First-principles data

Within HSE06 ΔSCF, an O atom (bonded to 1 Al at 1.74 Å and 2 Hf at 1.99 to 2.76 Å; 3.2 Å from the defect's centre; 1.3 Å into the amorphous Al2O3 from the interface) at an O vacancy (charge -2; 0.5 Å into the amorphous Al2O3 from the interface) in a stack of bilayer of a-HfO₂ on top of a-Al₂O₃ (remark: atoms' shifts narrowly missed their lab check; one small model of the interface) is found to have a ΔBE(O 1s) vs. the interior mean of defect-free amorphous Al₂O₃ of -1.13 eV.
An O atom (bonded to H and C) of intact adsorbed HCOOH on bare In0.5Ga0.5As(110) (coverage 0.69 per nm²) was studied in r2SCAN ΔSCF on r2SCAN+rVV10 geometries (remark: not checked against measurements; the alloy is an ordered stand-in; less sure, as electrons probably drifted into a level that the hole pulls down), where its XPS chemical shift of O 1s vs. O bonded to H and C in the free HCOOH molecule equals -1.80 eV and its ΔE_FS(O 1s) relative to O bonded to H and C in gas-phase HCOOH equals -2.73 eV.